First-principles data

formula  case  method  remark  ΔG of the reactant complex vs. separated reactants (25 °C) [kJ/mol]  ΔG_IM relative to the sum of the isolated reactants (adduct intermediate, T = 25 °C) [kJ/mol]  free-energy change from the separated reactants to the second transition state (Si–Cl bond scission accompanied by hydrogen transfer) at 25 °C [kJ/mol]  ΔG_PC relative to isolated reactants (T = 25 °C) [kJ/mol]
the aqueous cleavage of the Si-Cl bond of SiH3-Cl by water  3 further explicit waters, in pure water, associative path  ωB97M-V/C-PCM//B3LYP-D4  this method missed its lab check  24.2  10.5  21.9  -4.2